Simulation summary

(2×2)-O/Ru(0001) (0.25 ML, hcp hollow), C atom (in C5H5; bonded to H and 2 C, and to Ru of the surface; C-C 1.43 to 1.47 Å, C-surface Ru 2.24 Å; one of 3 alike) of the adsorbed product of the step RuCp2 → Ru(C5H5)* + C5H5*, adsorption density 0.99 nm⁻² by PBEsol ΔSCF on r2SCAN+rVV10 geometries (remark: not checked against measurements; the product may have lower forms) -> C 1s core-level shift relative to C bonded to H, 2 C and Ru in gas-phase RuCp2 (adsorbate-free surface's work function added) -0.82 eV
bare (110) face of RuAl, C atom (bonded to 3 H and In, and to Ru of the surface; one of 2 alike) of intact adsorbed InMe3, adsorption density 1.00 nm⁻² by r2SCAN ΔSCF on r2SCAN+rVV10 geometries (remark: not checked against measurements; at best metastable, as a reacted form is lower) -> shift in carbon 1s binding energy from that of carbon bonded to 3 H and In in trimethylindium vapour, on adding the work function of the surface without the adsorbate -1.31 eV, initial-state part of the C 1s shift (relative to C bonded to 3 H and In in gaseous InMe3, after adding the adsorbate-free surface's work function) 1.35 eV, final-state (screening) part of the C 1s shift (relative to C bonded to 3 H and In in gaseous InMe3, after adding the adsorbate-free surface's work function) -2.66 eV
dried amorphous SiO2, with strained, exposed Si and 1.4 free OH per nm², C atom (in C5H7O2; bonded to 3 H and C; C-C 1.48 Å) of reacted acetylacetone (enol) (split into C5H7O2 (on Si) and H (on O)), coverage 0.69 per nm² by HSE06 ΔSCF on r2SCAN+rVV10 geometries (remark: not checked against measurements; one small patch, and a learned potential made the glass; the surface is metastable, as it has a lower form; other products may be lower) -> C 1s chemical shift ΔEb against C with 3 H and one C as neighbours (the heavy one at 1.49 Å) in acetylacetone vapour 0.62 eV
pristine Ir(111), C atom (bonded to 3 H and C; one of 2 alike) of intact adsorbed iPrOH, adsorption density 0.98 nm⁻² by RPBE ΔSCF on r2SCAN+rVV10 geometries (remark: not checked against measurements) -> core-level C 1s binding-energy shift (relative to C bonded to 3 H and C in gaseous iPrOH, after adding the adsorbate-free surface's work function) -0.75 eV